Within PET-OMAD-S (machine-learned potential), ordered Cd0.2Hg0.4Zn0.4Se (R3m) (in the unit cell of CdHg2Zn2S5) (remark: without LO-TO splitting) is found to have a highest optical phonon frequency at Γ of 273 cm-1.
SnGeSiO6 (P312) was studied in rigid-ion Morse (force field) (remark: without LO-TO splitting), where its highest optical phonon frequency at Γ equals 912 cm-1.